DFT results

HSE gives a Ta dopant on a Nb site (Ta_{Nb}) in η-carbide Nb3Cr3C (1 in 12) (remark: doubtful: the average over energy may be far from the value at the Fermi level itself, and can even change the other way) a D(E) averaged from about 0.4 eV below to about 0.4 eV above E_F of 0.334 states/eV per atom. GGA-PBEsol predicts that Sn2Si6C2Ge5P (P1, No. 1) (close pair) has a D(E) averaged from about 0.4 eV below to about 0.4 eV above E_F of 0.177 states/eV per atom. GAM predicts that neutral C at an interstitial site (C_{i}) in Ca3Pt3Cu (Cmcm, No. 63) (42-atom cell) has a D(E) averaged from about 0.4 eV below to about 0.4 eV above E_F of 0.407 states/eV per atom. HISS predicts that a neutral vacancy on the P sublattice (V_{P}) (next to 4 Ga) in ordered Ga3.5Al0.5N3P (P3m1, No. 156) (48-atom cell) has a D(E) averaged from about 0.4 eV below to about 0.4 eV above E_F of 0.077 states/eV per atom. HSE predicts that a Fe dopant on a Cr site (Fe_{Cr}) in MoCr4Pt (F-43m, No. 216) (1 in 16) (remark: doubtful: the cell isn't fully relaxed) has a D(E) averaged from about 0.4 eV below to about 0.4 eV above E_F of 0.662 states/eV per atom. GGA-PBEsol predicts that a Pd dopant on a Cu site (Pd_{Cu}) (next to 12 Co, 3 Cu and 1 Nb) in TiNbCo8Cu2 (Cm, No. 8) (1 in 6) has a D(E) averaged from about 0.4 eV below to about 0.4 eV above E_F of 1.375 states/eV per atom, a spin polarization ratio near the Fermi energy of -38.48 % and a largest local spin magnetic moment μ_spin of 1.401 μB. optB88-vdW gives a Ga dopant on a Ta site (Ga_{Ta}) in Ta2Si (I4/mcm, No. 140) (1 in 16) a D(E) averaged from about 0.4 eV below to about 0.4 eV above E_F of 0.565 states/eV per atom. GGA-PBEsol predicts that AuSn3Te4 (R3m) has a D(E) averaged from about 0.4 eV below to about 0.4 eV above E_F of 0.420 states/eV per atom.